At the HSE06 ΔSCF on r2SCAN+rVV10 geometries level, a surface N atom (bonded to 2 H and Si, and to Hf of the adsorbate; donating an H bond to N; 0.1 Å below the adsorbate-free surface's top heavy atom; one of 3 alike) beside the adsorbed product of the step Hf-N-H* + Si2Cl6 → Hf-N-Si(SiCl3)Cl2* + HCl (earlier: HfCl4 binds at N-H and loses Cl as HCl, then NH3 replaces the grafted group's Cl with NH2, releasing HCl (three times); SiCl3 = trichlorosilyl) on β-Si3N4(0001) with 6.0 NH2 and 6.0 NH per nm² (coverage 0.67 per nm²) (remark: its lab check passed, but had no case like this; the product may have lower forms) shows a core-level N 1s binding energy (from the vacuum level of the adsorbate-free surface, calibrated to one measured line) of 402.47 eV and a core-level N 1s binding-energy shift (relative to the substrate's own line) of 2.04 eV.
According to HSE06 ΔSCF on r2SCAN+rVV10 geometries, a surface N atom (bonded to 3 Ga, and to Si of the adsorbate; 0.1 Å above the adsorbate-free surface's top heavy atom; one of 2 alike) beside reacted Si2Cl6 (split into Cl4Si2 (on Ga and N) and 2 × Cl (on Ga)) on clean (10-10)-oriented GaN surface (adsorbate coverage of 1.01 per nm²) (remark: its lab check passed, but had no case like this; other products may be lower) has a core-level N 1s binding energy (from the vacuum level of the adsorbate-free surface, calibrated to one measured line) of 402.90 eV and a core-level N 1s binding-energy shift (relative to the substrate's own line) of 1.11 eV.
At the r2SCAN ΔSCF on r2SCAN+rVV10 geometries level, a surface N atom (bonded to 2 H and 2 Si; donating an H bond to N, donating an H bond to O, donating an H bond to S; 2.1 Å below the adsorbate-free surface's top heavy atom) beside reacted MeSO3H (split into CH3O3S (with no bond to the surface) and H (on N)) on amorphous Si2N2O with 1.7 NH2, 3.4 OH and 3.4 NH per nm² (coverage 0.85 per nm²) (remark: its lab check passed, but had no case like this; one small patch, and a learned potential made the glass; the surface is metastable, as it has a lower form; other products may be lower) shows a core-level N 1s binding energy (from the vacuum level of the adsorbate-free surface, calibrated to one measured line) of 404.31 eV, a core-level N 1s binding-energy shift (relative to the substrate's own line) of 2.11 eV, an initial-state part of the N 1s shift (relative to the substrate's own line) of 1.62 eV and a final-state (screening) part of the N 1s shift (relative to the substrate's own line) of 0.49 eV.
At the r2SCAN ΔSCF on r2SCAN+rVV10 geometries level, an N atom (in H3N2; bonded to H and N, and to 2 W of the surface) of the adsorbed product of the step N2H4 → NHNH2* + H* (N2H4 dissociates at a bond to H) on W(110) with half a monolayer of O adsorbed at three-fold hollows in a (2×1) pattern (adsorbate coverage of 0.88 per nm²) (remark: its lab check passed, but had no case like this; the product may have lower forms) shows a core-level N 1s binding energy (from the Fermi level, calibrated to one measured line) of 399.50 eV.
According to r2SCAN ΔSCF on r2SCAN+rVV10 geometries, an N atom (bonded to 2 H and C, and to Mo of the surface; donating an H bond to O) of intact adsorbed (3-aminopropyl)triethoxysilane on bare Mo(110) (coverage 0.65 per nm²) (remark: its lab check passed, but had no case like this) has a core-level N 1s binding energy (from the Fermi level, calibrated to one measured line) of 400.15 eV.
According to PBEsol ΔSCF on r2SCAN+rVV10 geometries, a surface N atom (bonded to 5 Ti, and to W of the adsorbate; level with the adsorbate-free surface's top heavy atom) beside reacted WCl6 (split into Cl4W (on N and Ti) and 2 × Cl (on Ti)) on clean (100)-oriented TiN surface (adsorbate coverage of 0.86 per nm²) (remark: its lab check passed, but had no case like this; other products may be lower) has a core-level N 1s binding energy (from the Fermi level, calibrated to one measured line) of 398.16 eV and a core-level N 1s binding-energy shift (relative to the substrate's own line) of 0.73 eV.
At the LAK ΔSCF on r2SCAN geometries level, an added N atom (bonded to 3 W at 2.00 to 2.16 Å and 1 Hf at 2.10 Å; 1.3 Å outside the electrode's outer plane) at N on O's site (1.3 Å outside the electrode's outer plane) in a stack of W(110)/amorphous HfO2/W(110) with an excess of 6.2 O atoms nm⁻² (remark: atoms' shifts narrowly missed their lab check; one small model of the interface; the stack has a lower, rebuilt form; the oxide's binding energies are probably too high) shows a core-level N 1s binding energy (from the Fermi level, calibrated to one measured line) of 396.70 eV.
According to PBEsol ΔSCF on r2SCAN+rVV10 geometries, an N atom (in C4H12NOSi; bonded to H, C and Si; accepting an H bond from O, donating an H bond to O) of the adsorbed product of the step O-SiH2(NHtBu)* + OH → O-SiH(NHtBu)(OH)* + H (earlier: SiH2(NHtBu)2 binds at O-H and loses NHtBu as tBuNH2) on hydroxylated α-cristobalite SiO2(101) (single silanols, 4.9 OH/nm²) (adsorbate coverage of 0.61 per nm²) (remark: its lab check passed, but had no case like this; the product may have lower forms) has a core-level N 1s binding energy (from the vacuum level of the adsorbate-free surface, calibrated to one measured line) of 404.10 eV.
According to r2SCAN ΔSCF on r2SCAN+rVV10 geometries, an N atom (in C9H17N2Zr; bonded to 2 C and Zr; N-C 1.45 Å, N-Zr 2.10 Å) of the adsorbed product of the step O-H* + ZrCp(NMe2)3 → O-Zr(C5H5)(NMe2)2* + HNMe2 on hydroxylated monoclinic (-111) HfO2 with surface densities of 2.3 × 10¹⁴ cm⁻² terminal OH, 2.3 × 10¹⁴ cm⁻² bridging OH and 2.3 × 10¹⁴ cm⁻² H2O (adsorbate coverage of 0.76 per nm²) (remark: its lab check passed, but had no case like this; the product may have lower forms) has a core-level N 1s binding energy (from the vacuum level of the adsorbate-free surface, calibrated to one measured line) of 401.98 eV.
According to RPBE ΔSCF on r2SCAN+rVV10 geometries, a surface N atom (bonded to 5 Ta, and to W of the adsorbate; 0.5 Å below the adsorbate-free surface's top heavy atom) beside intact adsorbed WF6 on clean (100) facet of the cubic polymorph of TaN (distorted structure) (adsorbate coverage of 0.65 per nm²) (remark: its lab check passed, but had no case like this; the thin slab distorts; the surface is metastable, as it has a lower form; a lower magnetic state wasn't used; the slab is probably too thin, so it may be 0.4 eV off; a bond of the surface opens) has a core-level N 1s binding energy (from the Fermi level, calibrated to one measured line) of 397.59 eV and a core-level N 1s binding-energy shift (relative to the substrate's own line) of -0.86 eV.
At the PBEsol ΔSCF on r2SCAN geometries level, an N atom (bonded to 6 Ti at 2.05 to 2.14 Å; 3.0 Å from the defect's centre; 1.1 Å into the electrode from the electrode's outer plane that the polarization points towards) at C on N's site (1.1 Å into the electrode from the electrode's outer plane that the polarization points towards) in a stack of orthorhombic Hf0.5Zr0.5O2 thin film between (111)-oriented TiN electrodes, with 5.6 additional oxygen atoms per square nanometer (remark: atoms' shifts narrowly missed their lab check; one small model of the interface; the oxide has a head-to-head domain wall) shows a core-level N 1s binding energy (from the Fermi level, calibrated to one measured line) of 397.77 eV, a core-level N 1s binding-energy shift (relative to the mean line inside the electrode without the defect) of 0.53 eV, an initial-state part of the N 1s shift (relative to the mean line inside the electrode without the defect) of 0.39 eV and a final-state (screening) part of the N 1s shift (relative to the mean line inside the electrode without the defect) of 0.14 eV.
At the r2SCAN ΔSCF on r2SCAN+rVV10 geometries level, an N atom (bonded to 2 C and Ta; one of 4 alike) of intact adsorbed Ta(NMe2)5 on amorphous Al2O3 with 7.2 OH per nm² (coverage 0.45 per nm²) (remark: its lab check passed, but had no case like this; one small patch, and a learned potential made the glass; the surface is metastable, as it has a lower form; partly dissociated, with a bond stretched by over 18%; at best metastable, as a reacted form is lower; a bond of the surface opens) shows a core-level N 1s binding energy (from the vacuum level of the adsorbate-free surface, calibrated to one measured line) of 402.42 eV.
According to r2SCAN ΔSCF on r2SCAN+rVV10 geometries, an N atom (bonded to 2 H and N, and to Ti of the surface) of intact adsorbed N2H4 on pristine anatase TiO2(101) (adsorbate coverage of 0.86 per nm²) has a core-level N 1s binding energy (from the vacuum level of the adsorbate-free surface, calibrated to one measured line) of 406.18 eV.
At the PBEsol ΔSCF on r2SCAN+rVV10 geometries level, an N atom (in C6H18N3Ti; bonded to 2 C and Ti; one of 3 alike) of the adsorbed product of the step Ge-H* + Ti(NMe2)4 → Ge-Ti(NMe2)3* + HNMe2 on 2×1-reconstructed Ge(100) slab with both atoms of every dimer singly H-terminated (adsorbate coverage of 0.78 per nm²) (remark: its lab check passed, but had no case like this; the product may have lower forms) shows a core-level N 1s binding energy (from the vacuum level of the adsorbate-free surface, calibrated to one measured line) of 403.04 eV.
According to RPBE ΔSCF on r2SCAN+rVV10 geometries, an N atom (bonded to 2 C and Hf, and to Al of the surface; one of 2 alike) of intact adsorbed Hf(NEtMe)4 on Al(111) (clean surface) (adsorbate coverage of 0.69 per nm²) (remark: its lab check passed, but had no case like this) has a core-level N 1s binding energy (from the Fermi level, calibrated to one measured line) of 398.69 eV.
According to r2SCAN ΔSCF on r2SCAN+rVV10 geometries, an N atom (bonded to 2 C and Hf) of intact adsorbed HfCp(NMe2)3 on hydroxylated monoclinic ZrO2(-111), with 4.5 bridging OH per nm² (coverage 0.75 per nm²) (remark: its lab check passed, but had no case like this; partly dissociated, with a bond stretched by over 18%; at best metastable, as a reacted form is lower; a bond of the surface opens) has a core-level N 1s binding energy (from the vacuum level of the adsorbate-free surface, calibrated to one measured line) of 401.85 eV.
At the PBEsol ΔSCF on r2SCAN+rVV10 geometries level, an N atom (in C6H19N3OTa; bonded to 2 C and Ta; one of 2 alike) of the adsorbed product of the step O-Ta(NMe2)4* + H2O → O-Ta(NMe2)3(OH)* + HNMe2 (earlier: Ta(NMe2)5 binds at O-H and loses NMe2 as HNMe2) on amorphous InGaZnO4 bearing 6.9 OH groups per square nanometer (adsorbate coverage of 0.86 per nm²) (remark: its lab check passed, but had no case like this; one small patch, and a learned potential made the glass; the surface is metastable, as it has a lower form; the product may have lower forms) shows a core-level N 1s binding energy (from the vacuum level of the adsorbate-free surface, calibrated to one measured line) of 402.80 eV.
According to r2SCAN ΔSCF on HSE06 geometries, an added N atom (bonded to 3 Si at 1.81 to 1.82 Å; 1.2 Å into the Si0.75Ge0.25 from the interface) at a Si dangling bond (backed by three Si, a centre of the Pb family) with N in place of the Si (charge 0; 1.2 Å into the Si0.75Ge0.25 from the interface) in a stack of Si0.75Ge0.25(110)/SiO2 heterostructure with the Si0.75Ge0.25 epitaxially strained to Si (remark: atoms' shifts narrowly missed their lab check; one small model of the interface) has a core-level N 1s binding energy (from the valence band maximum of Si0.75Ge0.25, calibrated to one measured line) of 397.61 eV.
According to PBEsol ΔSCF on r2SCAN+rVV10 geometries, an N atom (in C11H25HfN3; bonded to 2 C and Hf) of reacted HfCp(NMe2)3 (turned into C11H25HfN3 (with H2 from the slab, on O)) on hydroxylated (010) surface of β-Ga2O3 with OH densities of 5.8 nm⁻² (terminal) and 5.8 nm⁻² (bridging) (adsorbate coverage of 0.73 per nm²) (remark: its lab check passed, but had no case like this; other products may be lower) has a core-level N 1s binding energy (from the vacuum level of the adsorbate-free surface, calibrated to one measured line) of 403.20 eV.
At the LAK ΔSCF on r2SCAN geometries level, an N atom (bonded to 5 Ti at 2.09 to 2.21 Å and 1 Hf at 2.16 Å; 3.0 Å from the defect's centre; in the electrode's outer plane) at F on N's site (in the electrode's outer plane) in a stack of monoclinic HfO2(010) sandwiched between TiN(001) electrodes (remark: atoms' shifts narrowly missed their lab check; one small model of the interface; the stack has a lower, rebuilt form) shows a core-level N 1s binding energy (from the Fermi level, calibrated to one measured line) of 397.34 eV and a core-level N 1s binding-energy shift (relative to the mean line inside the electrode without the defect) of 0.37 eV.
At the r2SCAN ΔSCF on r2SCAN+rVV10 geometries level, an N atom (in H3N2; bonded to 2 H and N, and to In of the surface) of the adsorbed product of the step N2H4 → NHNH2* + H* (N2H4 dissociates at a bond to H) on bare InAs(110) (coverage 0.64 per nm²) (remark: its lab check passed, but had no case like this; the product may have lower forms) shows a core-level N 1s binding energy (from the vacuum level of the adsorbate-free surface, calibrated to one measured line) of 404.78 eV.
According to r2SCAN ΔSCF on r2SCAN+rVV10 geometries, an N atom (bonded to 2 C and Hf, and to Pt of the surface; one of 3 alike) of intact adsorbed HfCp(NMe2)3 on Pt(111) (clean surface) (adsorbate coverage of 0.94 per nm²) (remark: its lab check passed, but had no case like this) has a core-level N 1s binding energy (from the Fermi level, calibrated to one measured line) of 398.76 eV.
According to r2SCAN ΔSCF on r2SCAN+rVV10 geometries, a surface N atom (bonded to 2 H and Al, and to Al of the adsorbate; accepting an H bond from N, donating 2 H bonds to N; 0.1 Å above the adsorbate-free surface's top heavy atom) beside intact adsorbed AlEt3 on AlN(0001) with 0.75 ML NH2 and 0.25 ML NH3 together capping every top Al atom (adsorbate coverage of 1.00 per nm²) (remark: its lab check passed, but had no case like this; the slab has an unscreened polarization field; the slab's own field lowers the top's lines by roughly 0.55 eV against the substrate's) has a core-level N 1s binding energy (from the vacuum level of the adsorbate-free surface, calibrated to one measured line) of 401.92 eV, a core-level N 1s binding-energy shift (relative to the substrate's own line) of 1.22 eV and an initial-state part of the N 1s shift (relative to the substrate's own line) of 0.63 eV.
At the PBEsol ΔSCF on r2SCAN+rVV10 geometries level, an N atom (bonded to 2 C and Al, and to Ru of the surface; one of 2 alike) of intact adsorbed Al(NMe2)3 on Ru(0001) slab with H adatoms in threefold fcc sites at full monolayer coverage (adsorbate coverage of 0.99 per nm²) (remark: its lab check passed, but had no case like this; a bond of the surface opens) shows a core-level N 1s binding energy (from the Fermi level, calibrated to one measured line) of 397.97 eV.